the reaction Rh(hfac)(CO)2* → Rh(CO)2* + hfac* on Rh(111) precovered with 2.5 I per nm², 1.57 nm² cell, hfac: hexafluoroacetylacetonate; harmonic transition-state theory on r²SCAN+rVV10//rev-vdW-DF2 (remark: the same calculation in rev-vdW-DF2 missed its lab check on clean surfaces' barriers; the barrier may be too high, as the path starts above the reactants' lowest state; the slab's lower magnetic state isn't used); log10 of the forward rate constant in s⁻¹ at 200 °C: 1.3; log10 of the forward rate constant in s⁻¹ at 300 °C: 3.5; log10 of the forward rate constant in s⁻¹ at 400 °C: 5.0; log10 of the reactive sticking probability at 300 °C, assuming no blocking by the layer: 0.0
the reaction CH3CH(CH3)OH* → CH3CH(CH2)OH* + H* on Ru(0001) precovered with 9.8 CO per nm², 1.02 nm² cell; harmonic transition-state theory on r²SCAN+rVV10//rev-vdW-DF2 (remark: the same calculation in rev-vdW-DF2 missed its lab check on clean surfaces' barriers; may be too fast, as any rise to the separated fragments isn't counted); log10 of the forward rate constant in s⁻¹ at 200 °C: 3.0; log10 of the forward rate constant in s⁻¹ at 300 °C: 4.6; log10 of the forward rate constant in s⁻¹ at 400 °C: 5.7
elementary step CH2CO* + * → CH2* + CO* on Ir(100); harmonic transition-state theory on rev-vdW-DF2 (remark: this method missed its lab check on barriers); log10 of the forward rate constant in s⁻¹ at 200 °C: 8.6; log10 of the forward rate constant in s⁻¹ at 300 °C: 9.6; log10 of the forward rate constant in s⁻¹ at 400 °C: 10.4; log₁₀(k_−1/s⁻¹), reverse step, per site with θ = 1 for each reacting adsorbate, T = 300 °C: 2.0; log10 of the reactive sticking coefficient at 300 °C: 0.0